Relaxed structures from a DFT study of SiH3N(CH3)2 adsorbed on Co/Si-terminated CoSi(100) precovered with 3.4 N(CH3)2 per nm²

They can include metastable forms and reference structures, such as a clean host or a free molecule. Learned potentials proposed many of the starting structures, and made any amorphous part.

A slab (C8Co48H24N4Si48), relaxed in rev-vdW-DF2 with the first 48 atoms held:
132
Lattice="12.4992 0 0 -3.1248 9.3744 0 0 0 27.5" pbc="T T F"
Co 0 2.219 6
Co 6.25 2.219 6
Co 3.125 5.344 6
Co 9.374 5.344 6
Co 0 8.469 6
Co 6.25 8.469 6
Si 0.983 0 6.055
Si 7.232 0 6.055
Si 4.107 3.125 6.055
Si 10.357 3.125 6.055
Si 0.983 6.25 6.055
Si 7.232 6.25 6.055
Si 4.687 0.58 6.874
Si 10.937 0.58 6.874
Co 2.468 1.562 6.929
Co 8.718 1.562 6.929
Si 1.562 3.704 6.874
Si 7.812 3.704 6.874
Co -0.657 4.687 6.929
Co 5.593 4.687 6.929
Si -1.562 6.829 6.874
Si 4.687 6.829 6.874
Co 2.468 7.812 6.929
Co 8.718 7.812 6.929
Co 4.687 2.468 8.21
Co 10.937 2.468 8.21
Co 1.562 5.593 8.21
Co 7.812 5.593 8.21
Co -1.562 8.718 8.21
Co 4.687 8.718 8.21
Si 0.58 1.562 8.264
Si 6.829 1.562 8.264
Si 3.704 4.687 8.264
Si 9.954 4.687 8.264
Si 0.58 7.812 8.264
Si 6.829 7.812 8.264
Co 5.344 0 9.138
Co 11.594 0 9.138
Si 3.125 0.983 9.084
Si 9.374 0.983 9.084
Co 2.219 3.125 9.138
Co 8.469 3.125 9.138
Si 0 4.107 9.084
Si 6.25 4.107 9.084
Co -0.906 6.25 9.138
Co 5.344 6.25 9.138
Si 3.125 7.232 9.084
Si 9.374 7.232 9.084
Co 0.01 2.222 10.434
Co 6.267 2.22 10.416
Co 3.142 5.344 10.411
Co 9.38 5.336 10.421
Co 0.012 8.466 10.422
Co 6.264 8.474 10.419
Si 0.98 0.001 10.485
Si 4.116 3.119 10.487
Si 10.361 3.115 10.493
Si 0.98 6.247 10.497
Si 7.232 6.241 10.474
Si 4.118 9.36 10.498
Si 4.693 0.569 11.3
Si 10.933 0.565 11.346
Co 2.494 1.53 11.304
Co 8.734 1.542 11.32
Si 1.568 3.688 11.297
Si 7.81 3.667 11.347
Co 5.601 4.676 11.31
Si -1.56 6.814 11.3
Si 4.691 6.82 11.336
Co 2.485 7.782 11.309
Co 8.723 7.793 11.305
Co -0.637 4.661 11.353
Co 4.768 2.501 12.617
Co 10.959 2.489 12.618
Co 1.614 5.604 12.598
Co 7.809 5.583 12.592
Co -1.533 8.73 12.592
Co 4.751 8.736 12.632
Si 9.921 4.643 12.748
Si 3.733 4.667 12.747
Si 0.6 1.544 12.832
Si 6.873 1.524 12.763
Si 0.591 7.793 12.834
Si 6.843 7.765 12.773
Co 2.221 3.072 13.395
Co 2.205 9.32 13.399
Si 3.227 0.949 13.461
Co 8.464 3.001 13.547
Co -0.97 6.225 13.472
Co 5.327 6.178 13.513
Si 9.438 7.166 13.469
Co 8.508 9.252 13.473
Si 0.11 4.048 13.585
Si 6.296 4.076 13.615
Si 3.183 7.169 13.565
Si 9.493 0.922 13.696
N 10.635 0.321 15.132
N 7.188 3.454 15.143
N -0.523 5.024 15.066
N 4.039 6.594 15.142
H 6.225 1.562 15.302
H 11.465 2.246 15.327
H 10.119 4.055 15.342
H 3.289 4.6 15.304
H 1.343 5.968 15.317
H 6.746 7.741 15.45
H 8.025 5.367 15.502
H 4.558 8.607 15.565
C 11.276 1.362 15.944
C 6.661 2.34 15.947
C 10.849 4.643 15.917
C 3.729 5.392 15.932
C 0.479 5.675 15.92
C 7.259 8.541 16.001
C 7.62 4.517 16.067
C 4.232 7.703 16.095
H -0.257 0.995 16.334
H 10.357 5.552 16.301
H 4.657 4.999 16.38
H 0.046 6.583 16.377
H 8.223 8.144 16.368
H 7.477 1.891 16.541
H 5.874 2.697 16.637
H 3.275 7.918 16.61
H 6.765 4.869 16.675
H 0.8 4.989 16.728
H 10.627 1.638 16.798
H -1.304 4.042 16.779
H 8.386 4.128 16.756
H 3.028 5.63 16.75
H 4.976 7.427 16.857
H 6.652 8.843 16.874
